{"formula": "Q³ α-cristobalite SiO2(101) surface (4.9 SiOH nm⁻²)", "case": "band of the Si-O stretch of OH bonded to Si (mixed with the motion of the slab's own bonds; the higher in wavenumber of 2 such; 2 modes per cell) at the reacting site before the step O-HfCl3* + HCOOH → O-HfCl2(O2CH)* + HCl (earlier: HfCl4 binds at O-H and loses Cl as HCl), 1.6 nm² surface cell", "xc": "rev-vdW-DF2", "remark": "not checked against measurements", "absolute IR intensity A per cell (E-field perpendicular to the surface) [km/mol]": 2.8}